Simulation summary

Hf2AlN MAX phase (P63/mmc), interstitial B
functional: r2SCAN
B–host binding energy for a single guest atom: 0.05 eV
change in cell volume induced by one extra boron atom: -1.9 Å3
net cell magnetic moment change ΔM for one added B atom: 0.00 μ_B

Ta5Ge3 (I4/mcm), interstitial B
functional: r2SCAN
B–host binding energy for a single guest atom: -0.95 eV
change in cell volume induced by one extra boron atom: 7.8 Å3
net cell magnetic moment change ΔM for one added B atom: 0.00 μ_B

AgCu$_{3}$ (#129), interstitial boron
functional: r2SCAN
B–host binding energy for a single guest atom: -1.29 eV
change in cell volume induced by one extra boron atom: 10.1 Å3
net cell magnetic moment change ΔM for one added B atom: 0.00 μ_B

NiRuS4 (P21/c), interstitial B
functional: r2SCAN
remark: with the framework broken
B–host binding energy for a single guest atom: -2.41 eV

Hf$_{3}$C$_{2}$O (#12), interstitial boron
functional: r2SCAN
remark: with one O atom pushed out of its site
B–host binding energy for a single guest atom: -1.44 eV
change in cell volume induced by one extra boron atom: 11.8 Å3

Cu$_{2}$AgSbTe$_{4}$ (#121), interstitial boron
functional: r²SCAN+rVV10
B–host binding energy for a single guest atom: -1.90 eV
change in cell volume induced by one extra boron atom: 6.0 Å3
net cell magnetic moment change ΔM for one added B atom: 0.00 μ_B

Zr$_{8}$C$_{4}$O$_{3}$ (#12), interstitial boron
functional: r2SCAN
B–host binding energy for a single guest atom: 1.28 eV
change in cell volume induced by one extra boron atom: 3.7 Å3
net cell magnetic moment change ΔM for one added B atom: 0.00 μ_B

MoTaC (#12), interstitial boron
functional: r2SCAN
B–host binding energy for a single guest atom: -0.47 eV
change in cell volume induced by one extra boron atom: 5.5 Å3
net cell magnetic moment change ΔM for one added B atom: 0.00 μ_B

PdGe$_{64}$ (#166), interstitial boron
functional: r2SCAN
B–host binding energy for a single guest atom: -3.11 eV
change in cell volume induced by one extra boron atom: 16.1 Å3
net cell magnetic moment change ΔM for one added B atom: 0.00 μ_B

Sc4HfN4 (R-3m), interstitial B
functional: r2SCAN
B–host binding energy for a single guest atom: 0.87 eV
change in cell volume induced by one extra boron atom: 5.5 Å3
net cell magnetic moment change ΔM for one added B atom: 0.00 μ_B

Al$_{4}$HfC$_{4}$ (#164), interstitial boron
functional: r2SCAN
B–host binding energy for a single guest atom: 0.13 eV
change in cell volume induced by one extra boron atom: 1.2 Å3
net cell magnetic moment change ΔM for one added B atom: 0.00 μ_B

Ni$_{4}$Mn (#87), interstitial boron
functional: r2SCAN
B–host binding energy for a single guest atom: -0.39 eV
change in cell volume induced by one extra boron atom: 8.0 Å3
net cell magnetic moment change ΔM for one added B atom: -1.71 μ_B

ZrScN (#187), interstitial boron
functional: r2SCAN
B–host binding energy for a single guest atom: 0.62 eV
change in cell volume induced by one extra boron atom: 9.9 Å3
net cell magnetic moment change ΔM for one added B atom: 1.1 μ_B

Hf$_{5}$ScN$_{6}$ (#12), interstitial boron
functional: r2SCAN
remark: with one N atom pushed out of its site
B–host binding energy for a single guest atom: -3.38 eV
change in cell volume induced by one extra boron atom: 13.8 Å3

Ta3Si (P42/n), interstitial B
functional: r2SCAN
B–host binding energy for a single guest atom: -0.18 eV
change in cell volume induced by one extra boron atom: 6.1 Å3
net cell magnetic moment change ΔM for one added B atom: 0.00 μ_B

Hf3ZrN4 (P63/mmc), interstitial B
functional: r2SCAN
remark: with one N atom pushed out of its site
B–host binding energy for a single guest atom: -2.80 eV
change in cell volume induced by one extra boron atom: 13.1 Å3

Zr$_{3}$Sc$_{5}$N$_{8}$ (#166), interstitial boron
functional: r2SCAN
remark: with one N atom pushed out of its site
B–host binding energy for a single guest atom: -4.75 eV
change in cell volume induced by one extra boron atom: 15.1 Å3

Ti$_{8}$GeSi$_{7}$ (#2), interstitial boron
functional: r2SCAN
B–host binding energy for a single guest atom: -1.24 eV
change in cell volume induced by one extra boron atom: 6.9 Å3
net cell magnetic moment change ΔM for one added B atom: 0.00 μ_B

bixbyite In$_{2}$O$_{3}$ (#206), interstitial boron
functional: r2SCAN
remark: may include the filling of a band
B–host binding energy for a single guest atom: -1.01 eV

CdPd$_{6}$Nb (#123), interstitial boron
functional: r2SCAN
B–host binding energy for a single guest atom: 0.69 eV
change in cell volume induced by one extra boron atom: 8.4 Å3
net cell magnetic moment change ΔM for one added B atom: 0.00 μ_B

Bi$_{3}$Sc$_{4}$Te (#65), interstitial boron
functional: r²SCAN+rVV10
remark: sensitive to the k-mesh
B–host binding energy for a single guest atom: -2.35 eV

Ni$_{4}$CuLa$_{5}$Sr$_{5}$O$_{20}$ (#1), interstitial boron
functional: r2SCAN
B–host binding energy for a single guest atom: 2.55 eV
change in cell volume induced by one extra boron atom: 28.0 Å3
net cell magnetic moment change ΔM for one added B atom: 3 μ_B

Ta2GaC MAX phase (P63/mmc), interstitial B
functional: r2SCAN
B–host binding energy for a single guest atom: -1.08 eV
change in cell volume induced by one extra boron atom: -0.8 Å3
net cell magnetic moment change ΔM for one added B atom: 0.00 μ_B

AlFe$_{5}$ (#12), interstitial boron
functional: r2SCAN
B–host binding energy for a single guest atom: -0.61 eV
change in cell volume induced by one extra boron atom: 7.7 Å3
net cell magnetic moment change ΔM for one added B atom: -0.90 μ_B